First-principles data

An O atom (neighbours Zn at 1.86 Å (which has 3 O), Zn at 1.97 Å (4 O), Zn at 2.05 Å (3 O), Zn at 2.07 Å (4 O); 2.51 Å from the defect) at an O vacancy holding two H (charge 0; as two H on metals; the missing O was bonded to 2 In and 2 Zn; nearest metals In at 2.2 Å, In at 2.2 Å, Zn at 2.4 Å, Zn at 3.1 Å and Zn at 3.1 Å) in amorphous In-Ga-Zn oxide (In:Ga:Zn = 2:1:3) was studied in r2SCAN (remark: not checked against measurements; a learned potential made the glass; with the core hole its sign may differ), where its initial-state O 1s binding-energy shift (relative to its element's mean in the defect-free film) equals -0.17 eV and its initial-state O 1s binding-energy shift (relative to the same atom without the defect) equals -0.52 eV. Within optB88-vdW//rev-vdW-DF2, BOC(CH₃)(CHC(CH₃)(O))(a) fragmentation to acac(a) + B(a) on (111)-oriented molybdenum (acac: acetylacetonate) (remark: not checked against measurements) is found to have a reaction energy (each species adsorbed separately) of -0.11 eV. monoclinic (P21/c) ZrO2 with Mg on 6.25% of the cation sites and Ta on 12.5% of the cation sites (stress-free, one quasi-random Zr26Ta4Mg2O64 cell) was studied in LDA, where its mean static permittivity (at fixed strain) equals 20.0, its lowest principal static permittivity (at fixed strain) equals 16.4, its middle principal static permittivity (at fixed strain) equals 20.7 and its highest principal static permittivity (at fixed strain) equals 22.8. Within DD-PBE0 on HSE06 geometries, manganese on the gallium site (Mn_Ga) in gallium phosphide (GaP) (charge 0, spin 2, about C3v symmetry, nucleus: P with 4 Ga at 2.35 to 2.36 Å, 5.95 Å from the atom with the most spin, mean of 6 alike) (remark: the isotropic part lacks core polarization) is found to have an isotropic ³¹P hyperfine coupling a of 5.81 MHz and an axial ³¹P hyperfine coupling b (A∥ = a + 2b) of 0.68 MHz. The oxygen-oxygen pair (O_P–O_P) in indium phosphide (InP) (charge +2, C2v symmetry, local vibrational mode: the 2nd highest of 6, shared by the defect's O and O) was studied in PBEsol at r2SCAN's lattice (remark: the structure may be metastable in r2SCAN), where its harmonic wavenumber (64-site cell, one k-point) equals 383 cm-1. An O atom (bonded to 3 In at 2.05 to 2.12 Å) in amorphous oxide with a metal composition of In:Ga:Zn = 10:1:1 (non-defective cell, melt-quench realization 5) was studied in r2SCAN with semicore states (remark: such values missed their lab check; a learned potential made the glass), where its quadrupole coupling C_Q of ¹⁷O equals 4.27 MHz. The indium-sodium pair (In_Zn–Na_Zn) in zinc oxide (ZnO) (most stable geometry for each charge state) was studied in HSE06 (remark: not checked against measurements), where its relaxation volume (charge 0) equals 11.8 Å³, its slope of the formation energy with tensile biaxial strain in the (001) plane (charge 0) equals -147 meV/%, its slope of the formation energy with tensile strain under uniaxial stress along [100] (charge 0, minimum over orientations) equals -42 meV/% and its slope of the formation energy with tensile strain under uniaxial stress along [100] (charge 0, maximum over orientations) equals -41 meV/%. Within DD-r2SCAN, the carbon-zinc pair (C_O–Zn_Al) in sapphire (alumina) (most stable geometry for each charge state) (remark: the supercell may bias an open shell's anisotropy; not checked against measurements) is found to have a slope of the formation energy with tensile biaxial strain in the (001) plane (charge -1, Fermi level at the valence band top) of -353 meV/%, a slope of the formation energy with tensile strain under uniaxial stress along [100] (charge -1, Fermi level at the valence band top, minimum over orientations) of -166 meV/% and a slope of the formation energy with tensile strain under uniaxial stress along [100] (charge -1, Fermi level at the valence band top, maximum over orientations) of -93 meV/%. the reaction SiF3I* → SiF3* + I* on Co/Si-terminated CoSi2(110) was studied in RPBE//rev-vdW-DF2 (remark: not checked against measurements), where its reaction energy (each species adsorbed separately) equals -0.89 eV. the wet-etch step in which aqueous H₂F₃⁻ breaks the Si-O bond of the SiO₂ cluster model Si(OSiH₃)(OH)F-OSiH₃ (3 additional explicit water molecules, 1 M etchant, associative mechanism) was studied in ωB97M-V/C-PCM//B3LYP-D4 (remark: this method missed its lab check), where its Gibbs energy barrier at 25 °C (largest rise from the reactants or any minimum reached first) equals 40.1 kJ/mol and its log10 of the Eyring rate per bond in s⁻¹ (25 °C, 1 mol/L of etchant) equals 5.8. Vacancy-assisted niobium migration in Ti₂AlN (#194) (substituting for Al, as a complex with a vacant Al site) was studied in RPBE on r2SCAN geometries (remark: the same calculation in r2SCAN missed its lab check; diffusion in real samples may be far faster), where its activation energy of diffusion with equilibrium vacancies (against bulk Al) equals 3.78 eV. Bi on Si's site next to a vacancy of Si in diamond cubic Si (Fd-3m) (charge +1, spin 1, about Cs symmetry, nucleus: Si with 3 Si at 2.34 to 2.36 Å and 1 Bi at 2.74 Å, 4.5 Å from the atom with the most spin, mean of 2 alike) was studied in HSE06 (remark: the ground state is unsure; the isotropic part lacks core polarization), where its principal ²⁹Si hyperfine value (smallest in size) equals -21.8 MHz, its principal ²⁹Si hyperfine value (middle in size) equals -22.0 MHz and its principal ²⁹Si hyperfine value (largest in size) equals -43.3 MHz.